Calculations on orthorhombic Cu₁₂Sb₃AsS₁₆ (#38) with HSE06 yield a ΔE_f of -0.32 eV atom⁻¹.

Calculations on monoclinic VGa₇Cu₈O₁₆ (#12) with r²SCANh yield a ΔE_f of -1.60 eV atom⁻¹.

Calculations on orthorhombic nickel monosilicide (#59) with r2SCAN yield a resistivity–mean free path product of 13.6 10⁻¹⁶ Ω m², a resistivity–mean free path product along the most favorable axis of 11.1 10⁻¹⁶ Ω m², a ρ × λ (worst-case axis) of 16.1 10⁻¹⁶ Ω m² and a current spin polarisation (positive for majority spin) of 0.00 %.

With r2SCAN, we obtain for cubic AgRhY₄ (#216) a surface energy γ of the lowest-energy face in its most stable termination of 1.05 J m-2 and a Φ (lowest-energy face, lowest-energy termination) of 3.07 eV.

With HSE06, we obtain for monoclinic TeSO₄ (#9) a calculated E_g^dir of 4.58 eV and a calculated band gap including spin-orbit coupling of 4.06 eV.

Calculations on Nd2PdTe3 (Pnma) with r²SCAN+rVV10 yield a shear modulus G of 27 GPa and a Young's modulus of 71 GPa.

With r2SCAN, we obtain for orthorhombic yttrium scandate (#62) a shear modulus G of 90 GPa and a Young's modulus of 230 GPa.

Calculations on monoclinic lithium chlorosulfonate (#12) with r2SCAN yield a calculated density of 1.97 g cm⁻³, an energy relative to competing phases of -24 meV per atom and an E_coh of 3.93 eV atom⁻¹.

With r2SCAN, we obtain for orthorhombic NiHoSi₂ (#63) a cell volume per atom of 15.9 A^3/atom.

Calculations on monoclinic CaGeP₂O₈ (#15) with HSE06 yield a calculated energy band gap of 6.41 eV.

Calculations on a neutral La vacancy in LaAu2Si2 (I4/mmm) with r2SCAN yield a change in net magnetic moment per vacancy of 0.00 μB.

Calculations on tetragonal ZnMg₇Ag₁₆Ge₈O₃₂ (#82) with r2SCAN yield a cell volume per atom of 13.7 A^3/atom.

With r2SCAN, we obtain for a (113)-oriented surface of tetragonal Pt₆MnTa (#123) a surface energy of 2.13 J m-2.

With r2SCAN, we obtain for Sr2CaAlO4F (Fmmm) a r2SCAN high-frequency relative permittivity of 3.21.

Calculations on N at the O position in cubic ruthenium tetroxide with the study of a defect (r²SCAN+rVV10, against HSE06's band edges, with one trapped carrier's self-interaction removed) yield a formation energy of the dopant with the Fermi level at midgap of 2.83 eV.

With r2SCAN, we obtain for a (11-2)-oriented surface of monoclinic AuSi₁₅B₈P₈ (#5) a surface energy of 1.45 J m-2.

With r2SCAN, we obtain for RbNaS (P4/nmm) a calculated density of 2.80 g cm⁻³, an energy relative to competing phases of -37 meV per atom and an E_coh of 2.87 eV atom⁻¹.

With r2SCAN, we obtain for triclinic MnCd₇Ag₁₆Si₈O₃₂ (#1) a calculated energy band gap of 0.00 eV.

Calculations on Sc2Pt3Si5 (Cmc21) with r2SCAN yield a cell volume per atom of 15.8 A^3/atom.

Calculations on a (010)-oriented surface of orthorhombic ordered Hg₀.₂₅Cd₀.₇₅O (#31) with r2SCAN yield an IP of 5.92 eV.

With r2SCAN, we obtain for a (131)-oriented surface of monoclinic WTi₅C₆ (#12) a surface energy of 1.61 J m-2.

Calculations on the (201) surface of LaPd2Ga (Pnma) with r2SCAN yield a workfunction of 3.55 eV.

With r²SCAN, of the electrons alone, at long wavelengths, we obtain for orthorhombic Ba₅P₄ (#62) a refractive index n of 2.888 and a n_max − n_min of 0.046.

With r²SCAN+rVV10, we obtain for monoclinic ordered In₀.₅Ga₀.₅Br₂ (#13) a calculated density of 4.21 g cm⁻³, an energy relative to competing phases of -7 meV per atom and an E_coh of 2.83 eV atom⁻¹.